Calculated properties

With Boltzmann equation in PET-MAD (on a structure that the potential relaxed and DFT didn't), we obtain for KZn2F5 in Cmmm (temperature: 300) a MFP below which phonons contribute 50% of κ_lat at 300 K (ML potential, BTE) of 6.9 nm.

Calculations on ThNF in P4/nmm (temperature: 300) with Boltzmann equation in PET-MAD (on a structure that the potential relaxed and DFT didn't) yield a MFP below which phonons contribute 50% of κ_lat at 300 K (ML potential, BTE) of 3.3 nm.

Calculations on half-Heusler ThNiSn (temperature: 300) with Boltzmann equation in PET-OMat (on a structure that the potential relaxed and DFT didn't) yield a MFP below which phonons contribute 50% of κ_lat at 300 K (ML potential, BTE) of 28.5 nm.

With Boltzmann equation in PET-MAD (on a structure that the potential relaxed and DFT didn't), we obtain for K4CaZnO4 in I222 (temperature: 300) a MFP below which phonons contribute 50% of κ_lat at 300 K (ML potential, BTE) of 2.1 nm.

Calculations on half-Heusler TiPtGe in F-43m (temperature: 300) with Boltzmann equation in PET-OMat (on a structure that the potential relaxed and DFT didn't) yield a MFP below which phonons contribute 50% of κ_lat at 300 K (ML potential, BTE) of 130.7 nm.

Calculations on BiRhS in Pca21 (temperature: 300) with Boltzmann equation in PET-OMAD (on a structure that the potential relaxed and DFT didn't) yield a MFP below which phonons contribute 50% of κ_lat at 300 K (ML potential, BTE) of 219.6 nm.

Calculations on TiGeO4 in Cmmm (temperature: 300) with Boltzmann equation in PET-MAD (on a structure that the potential relaxed and DFT didn't) yield a MFP below which phonons contribute 50% of κ_lat at 300 K (ML potential, BTE) of 22.0 nm.

Calculations on CuAlSi2As4 in I-4 (temperature: 300) with Boltzmann equation in PET-MAD (on a structure that the potential relaxed and DFT didn't) yield a MFP below which phonons contribute 50% of κ_lat at 300 K (ML potential, BTE) of 289.3 nm.

Calculations on SrGeTeO6 in P312 (temperature: 300) with Boltzmann equation in PET-MAD (on a structure that the potential relaxed and DFT didn't) yield a MFP below which phonons contribute 50% of κ_lat at 300 K (ML potential, BTE) of 31.9 nm.

With Boltzmann equation in PET-OMat (on a structure that the potential relaxed and DFT didn't), we obtain for NaTi2Ni3Bi3 in Imm2 (temperature: 300) a MFP below which phonons contribute 50% of κ_lat at 300 K (ML potential, BTE) of 51.3 nm.

With Boltzmann equation in PET-OMat (on a structure that the potential relaxed and DFT didn't), we obtain for CeY2O4Cl2 in I4/mmm (temperature: 300) a MFP below which phonons contribute 50% of κ_lat at 300 K (ML potential, BTE) of 5.2 nm.

Calculations on GaZrS3 in P3m1 (temperature: 300) with Boltzmann equation in PET-MAD, on a structure that the potential relaxed and DFT didn't yield a MFP below which phonons contribute 50% of κ_lat at 300 K (ML potential, BTE) of 77.5 nm.

With Boltzmann equation in PET-OMAD (on a structure that the potential relaxed and DFT didn't), we obtain for Sr2Be2AsP3 in Imm2 (temperature: 300) a MFP below which phonons contribute 50% of κ_lat at 300 K (ML potential, BTE) of 11.2 nm.

With Boltzmann equation in PET-MAD (on a structure that the potential relaxed and DFT didn't), we obtain for SrTa2S4 in Imm2 (temperature: 300) a MFP below which phonons contribute 50% of κ_lat at 300 K (ML potential, BTE) of 67.2 nm.

With Boltzmann equation in PET-OMAD (on a structure that the potential relaxed and DFT didn't), we obtain for HfTeSe in P3m1 (temperature: 300) a MFP below which phonons contribute 50% of κ_lat at 300 K (ML potential, BTE) of 35.9 nm.

With Boltzmann equation in PET-MAD (on a structure that the potential relaxed and DFT didn't), we obtain for KCaBi in Pnma (temperature: 300) a MFP below which phonons contribute 50% of κ_lat at 300 K (ML potential, BTE) of 31.8 nm.

With Boltzmann equation in PET-MAD (on a structure that the potential relaxed and DFT didn't), we obtain for La4PoO4Se in P4/mmm (temperature: 300) a MFP below which phonons contribute 50% of κ_lat at 300 K (ML potential, BTE) of 24.9 nm.

With Boltzmann equation in PET-MAD (on a structure that the potential relaxed and DFT didn't), we obtain for half-Heusler LuNiBi (temperature: 300) a MFP below which phonons contribute 50% of κ_lat at 300 K (ML potential, BTE) of 41.5 nm.

Calculations on LiCu2VS4 in I-4 (temperature: 300) with Boltzmann equation in PET-OMat (on a structure that the potential relaxed and DFT didn't) yield a MFP below which phonons contribute 50% of κ_lat at 300 K (ML potential, BTE) of 27.7 nm.

With Boltzmann equation in PET-MAD (on a structure that the potential relaxed and DFT didn't), we obtain for KInS2 in R-3m (temperature: 300) a MFP below which phonons contribute 50% of κ_lat at 300 K (ML potential, BTE) of 12.2 nm.

With Boltzmann equation in PET-MAD (on a structure that the potential relaxed and DFT didn't), we obtain for TlYB2O6 in R-3 (temperature: 300) a MFP below which phonons contribute 50% of κ_lat at 300 K (ML potential, BTE) of 30.3 nm.

Calculations on post-perovskite NaZnF3 in Cmcm (temperature: 300) with Boltzmann equation in PET-MAD (on a structure that the potential relaxed and DFT didn't) yield a MFP below which phonons contribute 50% of κ_lat at 300 K (ML potential, BTE) of 4.9 nm.